Computed values

*MoI₄ + *SiCl₃ → *MoI₃ + *SiCl₃I on Si-terminated tetragonal-phase MoSi₂(112)
functional: r2SCAN+rVV10//rev-vdW-DF2
remark: the same calculation in rev-vdW-DF2 missed its lab check; the surface itself rearranges; only an estimate, as no saddle converged
barrier height from the separately adsorbed reactants: 1.19 eV

reaction HI* + Br* → HBr* + I* on Mo(110) precovered with 6.2 I per nm², A = 1.12 nm²
functional: r2SCAN+rVV10//rev-vdW-DF2
remark: the same calculation in rev-vdW-DF2 missed its lab check on clean surfaces' barriers; only an estimate, as no saddle converged
barrier height from the separately adsorbed reactants: 1.71 eV
reverse barrier referenced to the products adsorbed separately: 1.73 eV
E_TS(covered) − E_TS(clean), both relative to the gas phase: 2.87 eV

the reaction (Cp)* + O* → cyclo[CCHCHCHCH]* + OH* on W(110)
functional: r2SCAN+rVV10//rev-vdW-DF2
remark: the same calculation in rev-vdW-DF2 missed its lab check
barrier height from the separately adsorbed reactants: 1.54 eV

surface reaction CH₃C(O)O* + O* ⟶ CH₂C(O)O* + OH* on the Ir(211) slab
functional: r2SCAN+rVV10//rev-vdW-DF2
remark: the same calculation in rev-vdW-DF2 missed its lab check
barrier height from the separately adsorbed reactants: 2.12 eV

surface reaction CHCHCHCHCHO* + O* ⟶ CHCHCHCHCO* + OH* on the Co(0001) slab
functional: RPBE//rev-vdW-DF2
barrier height from the separately adsorbed reactants: 1.15 eV

surface reaction CH₃CHO* + O* ⟶ CH₂CHO* + OH* on the Ru(0001) slab
functional: optB88-vdW//rev-vdW-DF2
remark: the same calculation in rev-vdW-DF2 missed its lab check
barrier height from the separately adsorbed reactants: 1.18 eV

elementary reaction TaNCl₂* + H* → TaNCl* + HCl* on ε-TaN(101̄1) with N termination
functional: RPBE//rev-vdW-DF2
remark: only an estimate, as no saddle converged; a reactant or product has no intact minimum
barrier height from the separately adsorbed reactants: 4.09 eV

reaction SiCl* + H* → HCl* + Si* on Co/Si-terminated CoSi(100) precovered with 16.2 Si per nm², A = 1.17 nm²
functional: rev-vdW-DF2
remark: this method missed its lab check on clean surfaces' barriers; the surface itself rearranges; the layer rearranges into a lower form than its reference; an adsorbed state may be short-lived; the barrier may be far too high, as the path may not begin at the reactant's lowest pose; the layer is metastable
barrier height from the separately adsorbed reactants: 2.34 eV

Al(CH₃)* + H* → Al* + CH₄* on the Ni(111) surface
functional: optB88-vdW//rev-vdW-DF2
remark: the same calculation in rev-vdW-DF2 missed its lab check
barrier height from the separately adsorbed reactants: 1.93 eV

formation of NH₂* and HCl* from NH₃* and Cl* on Ni-terminated δ-Ni₂Si(100), axes chosen so that b < a < c
functional: RPBE//rev-vdW-DF2
barrier height from the separately adsorbed reactants: 1.50 eV

the reaction Si2H6* + Cl* → SiH3SiH2* + HCl* on Si-terminated Mo3Si(110)
functional: r2SCAN+rVV10//rev-vdW-DF2
remark: the same calculation in rev-vdW-DF2 missed its lab check; an adsorbate has partly split
barrier height from the separately adsorbed reactants: 0.46 eV

reaction NH₃* + Br* → NH₂* + HBr* on Al-terminated Al₃Ta(110)
functional: rev-vdW-DF2
remark: this method missed its lab check; a lower minimum lies just before the saddle
barrier height from the separately adsorbed reactants: 1.40 eV

reaction Al(CH3)* + H* → Al* + CH4* on Al-terminated γ-TiAl(110)
functional: r2SCAN+rVV10//rev-vdW-DF2
remark: the same calculation in rev-vdW-DF2 missed its lab check; the slab's lower magnetic state isn't used
barrier height from the separately adsorbed reactants: 2.38 eV

the reaction H2* + Br* → HBr* + H* on Si-terminated C54-TiSi2(111)
functional: optB88-vdW//rev-vdW-DF2
remark: the same calculation in rev-vdW-DF2 missed its lab check; DFT didn't follow the whole path
barrier height from the separately adsorbed reactants: 1.00 eV

reaction Rh(cod)(Cp)* + H* → Rh(cod)* + CpH* on Rh(111) precovered with 5.1 H per nm², 1.57 nm² cell, cod: 1,5-cyclooctadiene
functional: RPBE//rev-vdW-DF2
remark: the path may rise further; a lower path may have been missed; only an estimate, as no saddle converged
barrier height from the separately adsorbed reactants: 0.69 eV

reaction Cu(hfac)(cod)* + O* → Cu(CF3C(O)CC(CF3)O)(cod)* + OH* on Cu(111), cod: 1,5-cyclooctadiene, hfac: hexafluoroacetylacetonate
functional: r2SCAN+rVV10//rev-vdW-DF2
remark: the same calculation in rev-vdW-DF2 missed its lab check; the barrier may be too low, as DFT didn't follow the whole path
barrier height from the separately adsorbed reactants: 0.33 eV

*NH₃ + *I → *NH₂ + *HI over Mo/N-terminated β-phase Mo₂N(001)
functional: r2SCAN+rVV10//rev-vdW-DF2
remark: the same calculation in rev-vdW-DF2 missed its lab check; the program warned about an electronic state
barrier height from the separately adsorbed reactants: 2.54 eV

*Al(CH₃)₃Br + *ScBr₂ → *Al(CH₃)₂Br + *Sc(CH₃)Br₂ on the mixed Al/Sc-terminated Al₃Sc(111) surface
functional: optB88-vdW//rev-vdW-DF2
remark: the same calculation in rev-vdW-DF2 missed its lab check; an adsorbate has partly split; the saddle is only one stage's, and another may be higher; DFT didn't follow the whole path
barrier height from the separately adsorbed reactants: 0.17 eV

surface reaction H₂* + F* → HF* + H* on the Si-terminated TaSi₂(101̄2) surface
functional: r2SCAN+rVV10//rev-vdW-DF2
remark: the same calculation in rev-vdW-DF2 missed its lab check; DFT didn't follow the whole path
barrier height from the separately adsorbed reactants: 1.06 eV